Simulation summary

MACE-MPA-0 (machine-learned potential) gives tetragonal USiS [No. 129] a C44 of 63.57 GPa, a Poisson's ratio νH in the Hill approximation of 0.172, a polycrystalline longitudinal sound velocity of 4.348 km s⁻¹, a S-wave velocity of the polycrystalline material of 2.735 km s⁻¹ and a ΘD (elastic) of 337.9 K. SevenNet-0 (machine-learned potential) predicts that Mg2In3 [R-3m] has a C44 of 6.85 GPa, a Poisson's ratio νH in the Hill approximation of 0.431, a polycrystalline longitudinal sound velocity of 2.971 km s⁻¹, a S-wave velocity of the polycrystalline material of 1.036 km s⁻¹ and a ΘD (elastic) of 120.1 K. PET-MAD-S 1.6+D3(BJ) (machine-learned potential) gives trigonal MoWAs2Br2 [No. 156] a C44 of 9.48 GPa and a Poisson's ratio νH in the Hill approximation of 0.283. PBEsol predicts that trigonal MnLiK2H6 [No. 164] has a C44 of 4.71 GPa, a largest local magnetic moment (spin contribution) of 2.036 Bohr magnetons, a magnetocrystalline anisotropy energy (positive for an easy axis) of -0.086 meV/atom, a Ku of -1.039 MJ/m³, a Poisson's ratio νH in the Hill approximation of 0.245 and a polycrystalline longitudinal sound velocity of 4.166 km s⁻¹. MACE-MPA-0 (machine-learned potential) gives tetragonal Ru2NpSi2 [No. 139] a C44 of 44.58 GPa and a Poisson's ratio νH in the Hill approximation of 0.342. PET-OMat-S (machine-learned potential) gives rhombohedral Zn4Hg3S3Te4 [No. 160] a C44 of 16.71 GPa, a Poisson's ratio νH in the Hill approximation of 0.324, a polycrystalline longitudinal sound velocity of 3.255 km s⁻¹, a S-wave velocity of the polycrystalline material of 1.660 km s⁻¹ and a ΘD (elastic) of 181.7 K. EAM (force field) predicts that tetragonal AlAgCo2 [No. 123] has a C44 of 71.69 GPa, a Poisson's ratio νH in the Hill approximation of 0.342, a polycrystalline longitudinal sound velocity of 5.267 km s⁻¹, a S-wave velocity of the polycrystalline material of 2.582 km s⁻¹ and a ΘD (elastic) of 356.9 K. r2SCAN gives cubic ZnKRbSe [No. 216] a C44 of 12.44 GPa, a Poisson's ratio νH in the Hill approximation of 0.269, a polycrystalline longitudinal sound velocity of 3.004 km s⁻¹, a S-wave velocity of the polycrystalline material of 1.690 km s⁻¹ and a ΘD (elastic) of 175.4 K.